crystal  space group  system  functional  remark  result
wurtzite GaN  P63mc  P on N's site, in its lowest form at each charge  r2SCAN  not checked against measurements  lowest principal value of the force dipole tensor at defect charge q = +1, Fermi level at the top of the valence band (positive when it dilates the crystal) 14.4 eV; elastic dipole P_mid (intermediate eigenvalue, positive for outward expansion of the crystal), charge +1, E_F = VBM 18.7 eV; maximum eigenvalue of the elastic dipole tensor P_ij for q = +1 and E_F = E_VBM (positive = expansive) 20.3 eV
monoclinic HfO2  -  nearest-neighbor H_i–Al_Hf pair, in its lowest form at each charge  r2SCAN  not checked against measurements  lowest principal value of the force dipole tensor at defect charge q = -2, Fermi level at the top of the valence band (positive when it dilates the crystal) -13.1 eV; elastic dipole P_mid (intermediate eigenvalue, positive for outward expansion of the crystal), charge -2, E_F = VBM 0.7 eV; maximum eigenvalue of the elastic dipole tensor P_ij for q = -2 and E_F = E_VBM (positive = expansive) 4.9 eV
InGaZnO4  P2/m  Si on Ga's site next to a vacancy of In, with its cations ordered, in its lowest form at each charge  HSEsol  not checked against measurements  lowest principal value of the force dipole tensor at defect charge q = -2, Fermi level at the top of the valence band (positive when it dilates the crystal) -6.2 eV; elastic dipole P_mid (intermediate eigenvalue, positive for outward expansion of the crystal), charge -2, E_F = VBM -5.1 eV; maximum eigenvalue of the elastic dipole tensor P_ij for q = -2 and E_F = E_VBM (positive = expansive) -0.9 eV
α-quartz SiO2  P3221, #154  Se_O, in its lowest form at each charge  r2SCAN  not checked against measurements  algebraically smallest eigenvalue of P_ij, the elastic dipole tensor, in the 0 charge state (positive if the crystal expands) 3.5 eV; intermediate principal elastic dipole component, charge 0 (sign convention: positive = expansive) 5.1 eV; maximum eigenvalue of the elastic dipole tensor P_ij for q = 0 (positive = expansive) 13.0 eV
zinc-blende SiGe  F-43m  interstitial H, an ordered alloy, in its lowest form at each charge  r2SCAN  not checked against measurements  lowest principal value of the force dipole tensor at defect charge q = -1, Fermi level at the top of the valence band (positive when it dilates the crystal) -0.5 eV; elastic dipole P_mid (intermediate eigenvalue, positive for outward expansion of the crystal), charge -1, E_F = VBM 1.6 eV; maximum eigenvalue of the elastic dipole tensor P_ij for q = -1 and E_F = E_VBM (positive = expansive) 1.6 eV
monoclinic ZrO2  -  B_i, in the lowest form on its migration path  r2SCAN  a rival form or path lies close; not checked against measurements  lowest principal value of the force dipole tensor at defect charge q = +3, Fermi level at the top of the valence band (positive when it dilates the crystal) -4.1 eV; elastic dipole P_mid (intermediate eigenvalue, positive for outward expansion of the crystal), charge +3, E_F = VBM 12.8 eV; maximum eigenvalue of the elastic dipole tensor P_ij for q = +3 and E_F = E_VBM (positive = expansive) 16.7 eV
alpha-quartz GeO2  P3121, #152  nearest-neighbor V_O–V_O pair, in its lowest form at each charge  r2SCAN  the supercell may bias an open shell's anisotropy; not checked against measurements  lowest principal value of the force dipole tensor at defect charge q = -1, Fermi level at the top of the valence band (positive when it dilates the crystal) -4.6 eV; elastic dipole P_mid (intermediate eigenvalue, positive for outward expansion of the crystal), charge -1, E_F = VBM -1.1 eV; maximum eigenvalue of the elastic dipole tensor P_ij for q = -1 and E_F = E_VBM (positive = expansive) -0.6 eV
diamond cubic Si  Fd-3m  vacancy of Si next to interstitial H, in its lowest form at each charge  DD-r2SCAN  -  algebraically smallest eigenvalue of P_ij, the elastic dipole tensor, in the 0 charge state (positive if the crystal expands) -17.7 eV; intermediate principal elastic dipole component, charge 0 (sign convention: positive = expansive) -1.4 eV; maximum eigenvalue of the elastic dipole tensor P_ij for q = 0 (positive = expansive) 3.5 eV
4H-SiC  -  nearest-neighbor F_C–As_Si pair, in its lowest form at each charge  r2SCAN  not checked against measurements  lowest principal value of the force dipole tensor at defect charge q = +1, Fermi level at the top of the valence band (positive when it dilates the crystal) 5.8 eV; elastic dipole P_mid (intermediate eigenvalue, positive for outward expansion of the crystal), charge +1, E_F = VBM 13.1 eV; maximum eigenvalue of the elastic dipole tensor P_ij for q = +1 and E_F = E_VBM (positive = expansive) 20.0 eV
wurtzite AlN  P63mc, #186  nearest-neighbor H_i–O_N pair, in its lowest form at each charge  DD-r2SCAN  the pair may not be bound; not checked against measurements  lowest principal value of the force dipole tensor at defect charge q = +2, Fermi level at the top of the valence band (positive when it dilates the crystal) -0.7 eV; elastic dipole P_mid (intermediate eigenvalue, positive for outward expansion of the crystal), charge +2, E_F = VBM 0.6 eV; maximum eigenvalue of the elastic dipole tensor P_ij for q = +2 and E_F = E_VBM (positive = expansive) 17.7 eV
α-Al2O3  -  S_i, in the lowest form on its migration path  PBEsol  a rival form or path lies close; not checked against measurements  lowest principal value of the force dipole tensor at defect charge q = +2, Fermi level at the top of the valence band (positive when it dilates the crystal) 24.5 eV; elastic dipole P_mid (intermediate eigenvalue, positive for outward expansion of the crystal), charge +2, E_F = VBM 24.5 eV; maximum eigenvalue of the elastic dipole tensor P_ij for q = +2 and E_F = E_VBM (positive = expansive) 39.4 eV
C  Fd-3m  interstitial B, in its lowest form at each charge  DD-r2SCAN  -  lowest principal value of the force dipole tensor at defect charge q = +1, Fermi level at the top of the valence band (positive when it dilates the crystal) 17.2 eV; elastic dipole P_mid (intermediate eigenvalue, positive for outward expansion of the crystal), charge +1, E_F = VBM 27.6 eV; maximum eigenvalue of the elastic dipole tensor P_ij for q = +1 and E_F = E_VBM (positive = expansive) 51.9 eV
β-Si3N4  P63/m  interstitial Al, in the lowest form on its migration path  r2SCAN  not checked against measurements  lowest principal value of the force dipole tensor at defect charge q = +3, Fermi level at the top of the valence band (positive when it dilates the crystal) 1.2 eV; elastic dipole P_mid (intermediate eigenvalue, positive for outward expansion of the crystal), charge +3, E_F = VBM 1.2 eV; maximum eigenvalue of the elastic dipole tensor P_ij for q = +3 and E_F = E_VBM (positive = expansive) 3.7 eV
B20 CoSi  -  Ru_Co  r2SCAN  not checked against measurements  minimum principal component of the elastic dipole tensor (positive = expansive) 10.1 eV; second-largest principal component of the elastic dipole tensor (positive if the defect expands the lattice) 10.1 eV; maximum eigenvalue of the elastic dipole tensor P_ij (positive = expansive) 11.3 eV
zinc-blende GaAs  F-43m, #216  P_i, in the lowest form on its migration path  HSE06  a rival form or path lies close; the same calculation in r2SCAN missed its lab check  lowest principal value of the force dipole tensor at defect charge q = +1, Fermi level at the top of the valence band (positive when it dilates the crystal) 6.2 eV; elastic dipole P_mid (intermediate eigenvalue, positive for outward expansion of the crystal), charge +1, E_F = VBM 9.2 eV; maximum eigenvalue of the elastic dipole tensor P_ij for q = +1 and E_F = E_VBM (positive = expansive) 19.3 eV
ordered Hf0.5Zr0.5O2  Pc, #7  Fe_Hf, an ordered alloy, in its lowest form at each charge  DD-r2SCAN  the supercell may bias an open shell's anisotropy; not checked against measurements  lowest principal value of the force dipole tensor at defect charge q = -2, Fermi level at the top of the valence band (positive when it dilates the crystal) 0.4 eV; elastic dipole P_mid (intermediate eigenvalue, positive for outward expansion of the crystal), charge -2, E_F = VBM 7.5 eV; maximum eigenvalue of the elastic dipole tensor P_ij for q = -2 and E_F = E_VBM (positive = expansive) 8.1 eV
beta-Ga2O3  C2/m  As on O's site, in its lowest form at each charge  DD-r2SCAN  not checked against measurements  lowest principal value of the force dipole tensor at defect charge q = -1, Fermi level at the top of the valence band (positive when it dilates the crystal) 18.0 eV; elastic dipole P_mid (intermediate eigenvalue, positive for outward expansion of the crystal), charge -1, E_F = VBM 20.7 eV; maximum eigenvalue of the elastic dipole tensor P_ij for q = -1 and E_F = E_VBM (positive = expansive) 31.8 eV
hcp Ru  P63/mmc, #194  V_Ru  r2SCAN  the same calculation in PBEsol missed its lab check  minimum principal component of the elastic dipole tensor (positive = expansive) -9.2 eV; second-largest principal component of the elastic dipole tensor (positive if the defect expands the lattice) -8.7 eV; maximum eigenvalue of the elastic dipole tensor P_ij (positive = expansive) -8.7 eV
bixbyite In2O3  Ia-3, #206  C_O, in its lowest form at each charge  HSE06  not checked against measurements  lowest principal value of the force dipole tensor at defect charge q = +2, Fermi level at the top of the valence band (positive when it dilates the crystal) 8.5 eV; elastic dipole P_mid (intermediate eigenvalue, positive for outward expansion of the crystal), charge +2, E_F = VBM 17.7 eV; maximum eigenvalue of the elastic dipole tensor P_ij for q = +2 and E_F = E_VBM (positive = expansive) 19.1 eV
zinc-blende BN  -  Ru_i, in the lowest form on its migration path  HSE06  not checked against measurements  lowest principal value of the force dipole tensor at defect charge q = +2, Fermi level at the top of the valence band (positive when it dilates the crystal) 34.9 eV; elastic dipole P_mid (intermediate eigenvalue, positive for outward expansion of the crystal), charge +2, E_F = VBM 53.5 eV; maximum eigenvalue of the elastic dipole tensor P_ij for q = +2 and E_F = E_VBM (positive = expansive) 77.5 eV
rutile SnO2  -  Y_Sn, in its lowest form at each charge  HSEsol  the supercell may bias an open shell's anisotropy; not checked against measurements  lowest principal value of the force dipole tensor at defect charge q = +1, Fermi level at the top of the valence band (positive when it dilates the crystal) 7.1 eV; elastic dipole P_mid (intermediate eigenvalue, positive for outward expansion of the crystal), charge +1, E_F = VBM 18.7 eV; maximum eigenvalue of the elastic dipole tensor P_ij for q = +1 and E_F = E_VBM (positive = expansive) 20.1 eV
MnP-type NiSi  Pnma, #62  Li_Ni  r2SCAN  not checked against measurements  minimum principal component of the elastic dipole tensor (positive = expansive) 3.0 eV; second-largest principal component of the elastic dipole tensor (positive if the defect expands the lattice) 3.3 eV; maximum eigenvalue of the elastic dipole tensor P_ij (positive = expansive) 3.6 eV